DFT results

Ti4C2SbTe (space group P-6m2) by r²SCAN -> mean atomic volume 15 Å³ per atom